DFT results

Task: estimate the hybrid DFT (HSE06) result for neutral antisite Cu on the Al sublattice (next to 6 Al, 3 Co and 3 Cu) in trigonal CoCuAl4 [#156] (24-atom cell).
Answer: density of electronic states g(E) within roughly 0.4 eV on either side of the Fermi level 0.285 states/eV per atom, spin polarization ratio near the Fermi energy -6.00 % and highest spin moment of any atom 1.776 μB

Task: estimate the DFT (PBEsol) result for the (010) tetragonal Hf2Ni2GaBi surface [#122] (8.5 Å film).
Answer: γ_surf 1.9 J m⁻²

Q: What does DFT (r2SCAN) give for monoclinic NaLa2TlSe3S [#6] (remark: doubtful)?
A: The effective mass of electrons is 0.79 m₀.

Q: What does hybrid DFT (HSE06) give for a neutral H vacancy in Cs2PdH2 [I4/mmm] (25-atom cell, from the pure elements) (remark: doubtful: it includes the strain energy of another functional's geometry)?
A: The formation energy E_f is 1.5 eV.

Q: What does DFT (r2SCAN) give for neutral antisite Pt on the Zr sublattice (14-fold site) in tetragonal Zr4PtCu [#123] (24-atom cell)?
A: The density of electronic states g(E) within roughly 0.4 eV on either side of the Fermi level is 0.757 states/eV per atom.

Task: estimate the r²SCAN+rVV10+SOC result for an Y-for-Ba substitution in rhombohedral Ba2LaTaO6 [#148] (1 in 8).
Answer: energy of substitution 1.4 eV

Q: What does DFT (r2SCAN) give for a sheet of MnCoNiSe3 [P21/m] (1 layer) (remark: doubtful)?
A: The theoretical E_gap is 0.0 eV.

Q: What does DFT (r2SCAN) give for the (11-20) rhombohedral Zr4CuC2N surface [#166] (8.2 Å film)?
A: The work function φ is 3.0 eV.

Q: What does r²SCAN+D4 give for the neutral In vacancy (site 1 of 2) in monoclinic Cu4In3AlO8 [#12] (32-atom cell)?
A: The total spin moment per cell is 3 μB and the highest spin moment of any atom is 0.353 μB.

Task: estimate the AM05 result for triclinic Y3Co2Sn3 [#2].
Answer: density of electronic states g(E) within roughly 0.4 eV on either side of the Fermi level 0.698 states/eV per atom

Q: What does MACE-MPA-0 (machine-learned potential) give for Fe substituting for Rh in BaRh3B2 [P6/mmm] (1 in 18)?
A: The energy of substitution is 1.2 eV.

Q: What does r²SCAN+rVV10 give for tetragonal Ag2MoTe4 [#111]?
A: The lattice parameter a is 6.093 angstrom, the mean NN distance is 2.629 angstrom and the average distance between Ag and its 6 nearest neighbours is 2.835 angstrom.